First-principles data

DFT (PBEsol) gives the (001) surface plane of TaNb4N5 (space group I4/m, tetragonal) (thickness t = 8.7 Å) (remark: doubtful) a density of electronic states g(E) within roughly 0.2 eV on either side of the Fermi level of 0.493 states/eV per atom.

PBE0@PBE predicts that the (001) surface of pyrite-type CdSe2 (space group Pa-3) (6.7 Å film) has a calculated smallest direct gap of 2.590 eV.

DFT (PBEsol) predicts that P substituting for C (PC) in Zr2CS MAX phase (space group P63/mmc, hexagonal) (1-in-8 replacement) has a density of electronic states g(E) within roughly 0.4 eV on either side of the Fermi level of 0.253 states/eV per atom.

SCAN predicts that P substituting for S in 1T-HfS2 (space group P-3m1) (1 in 18) (remark: doubtful: it includes the strain energy of another functional's geometry) has a ΔE_sub of 3.0 eV.

DFT (PBE) predicts that InGaAlAs3 (space group Imm2) has an E_form of -0.3 eV per atom.

DFT (PBEsol) predicts that the (100) surface plane of Ga2Al3Sb5 (space group C2, monoclinic) (thickness t = 9.7 Å) has an E_vac − E_CBM of 4.1 eV.

PET-OMat-S (machine-learned potential) predicts that Ti2SiGe3 (space group P2/c) has an E_form of -0.4 eV per atom.

r²SCAN+SOC predicts that ThNiIn (space group P-62m) has a density of electronic states g(E) within roughly 0.4 eV on either side of the Fermi level of 0.570 states/eV per atom.

When the (110) surface of GaAs (F-43m) is measured, the surface energy is 0.86 J/m² (zinc-blende, (110) face). revPBE predicts that the (110) surface plane of zinc-blende GaAs (thickness t = 16.0 Å) (remark: doubtful: it includes the strain energy of another functional's geometry) has a surface formation energy of 0.5 J/m^2.

DFT-LDA predicts that the (110) surface plane of B1 NaH (thickness t = 6.8 Å) has an IP of 4.2 eV.

DFT (PBE) predicts that Sn substituting for Sb (SnSb) in Na3SbO4 (space group P-43n, cubic) (1-in-4 replacement) has a net μ_spin per cell of 1 Bohr magnetons and a largest local magnetic moment (spin contribution) of 0.114 Bohr magnetons.

In the lab, LiNbO3 (R3c) shows an electron affinity of 1.5 eV. DFT (PBE) predicts that the (11-20) surface plane of ferroelectric LiNbO3 (thickness t = 5.1 Å) has an E_vac − E_CBM of 2.8 eV.

HSE06@PBE predicts that a sheet of MoSTe (space group R3m) (1 layer) (remark: doubtful) has an IP of 4.6 eV.

r²SCAN+rVV10 predicts that GeSn2N4 (space group R3m) has a hole effective mass (harmonic mean over directions) of 0.761 mₑ.

DFT (PBEsol) gives the (001) surface plane of rock-salt TiN (space group Fm-3m, cubic) (thickness t = 19.1 Å) (remark: doubtful: it includes the strain energy of another functional's geometry) a surface formation energy of 1.5 J/m^2.

r2SCAN meta-GGA gives the (101) surface plane of Mn2B (space group I4/mcm, tetragonal) (thickness t = 4.8 Å) (remark: doubtful) a work function of 4.6 eV.

DFT (PBEsol) predicts that neutral antisite P on the Pd sublattice (PPd) in NaPdPSe4 (space group Fmmm, orthorhombic) (supercell of 28 atoms) has an average outward relaxation of the first-neighbor shell around the defect of 0.010 Å and a largest host-atom relaxation distance of 0.095 Å.

DFT (PBEsol) predicts that a free-standing 2D crystal of Al2BN3 has a nearest-neighbor distance averaged over all atoms of 1.578 Å, a thickness between the outermost atoms of 0.000 Å, a lattice parameter a of 5.047 Å, a mean separation ⟨d⟩ between boron and its 3 closest neighbors of 1.467 Å and a mean separation ⟨d⟩ between aluminum and its 3 closest neighbors of 1.800 Å.

In the lab, bulk BiTeI (P-3m1) shows a band gap of 0.38 eV. PBE0@PBE gives a free-standing 2D crystal of BiTeI (space group P63mc, hexagonal) (2-layer) a calculated smallest direct gap of 2.497 eV.

r2SCAN meta-GGA predicts that the (101) surface plane of C16 Zr2Ni (space group I4/mcm, tetragonal) (thickness t = 4.1 Å) has a density of electronic states g(E) within roughly 0.2 eV on either side of the Fermi level of 1.143 states/eV per atom.

r²SCAN+rVV10 predicts that a neutral missing S atom (VS) in Al2SeS (space group P-6m2, hexagonal) (32-atom host supercell, chemical potentials taken from the elemental phases) (remark: doubtful: it includes the strain energy of another functional's geometry) has a ΔEf of 4.3 eV.

DFT (PBE) gives the (11-20) surface plane of 1H-CaAlSi (thickness t = 6.3 Å) a surface formation energy of 1.0 J/m^2.

In experiments on VC (Fm-3m), the work function is 3.85 eV (298 K). DFT (PBEsol) predicts that the (001) surface of rock-salt VC (space group Fm-3m) (10.3 Å film) has a work function of 4.3 eV.

DFT (PBEsol) predicts that the (001) surface plane of Zr2Ti3N5 (space group C2/m, monoclinic) (thickness t = 9.8 Å) has a density of electronic states g(E) within roughly 0.2 eV on either side of the Fermi level of 0.426 states/eV per atom.

RPBE predicts that the (010) surface plane of CuGaSeTe (space group Cc, monoclinic) (thickness t = 12.5 Å) (remark: doubtful: it includes the strain energy of another functional's geometry) has a surface formation energy of 0.2 J/m^2.

PET-MAD-S 1.6 (machine-learned potential) predicts that Rb2MgZnH6 (space group Fm-3m, cubic) has an E_form of -0.2 eV per atom.

HSE06@PBE gives a free-standing 2D crystal of 1T-HfSe2 (space group P-3m1, trigonal) (2-layer) an IP of 5.9 eV.

SevenNet-0 (machine-learned potential) predicts that ThNi2B2C (space group Fmmm, orthorhombic) has a volume of 12 Å3/atom.

DFT (PBEsol) gives Sr3SnHfTiO9 (space group Amm2, orthorhombic) (remark: doubtful: the cell and its end members may not have kept one structure) a formation energy referenced to the Cmmm phases of Sr3SnTi2O9 and Sr3SnHf2O9 of 2.164 meV per atom.

DFT (PBEsol) predicts that La3ZnO4 (space group P-43m, cubic) has a calculated bandgap of 0.0 eV.

optB88-vdW predicts that a free-standing 2D crystal of ScAsSe2Te (space group R3m, rhombohedral) (1L) (remark: doubtful) has an IP of 6.6 eV.

DFT (PBEsol) predicts that TaWMo2Ge4Si4 (space group Imm2, orthorhombic) (remark: doubtful: it includes the strain energy of another functional's geometry) has a formation energy referenced to the Amm2 phases of WMoGe2Si2 and TaMoGe2Si2 of 4.958 meV per atom.